DFT results

r2SCAN+D3(BJ)-ATM predicts that CuK4CsO2Se (space group P4/mmm) (under uniaxial strain of +0.75% in the [001] direction) (remark: without LO-TO splitting) has a top zone-centre optical mode of 637 cm^-1. DFT-PBEsol predicts that TiSrSb (space group I4/mmm) ((110)-plane biaxial strain: +0.5%) (remark: without LO-TO splitting) has a top zone-centre optical mode of 224 cm^-1.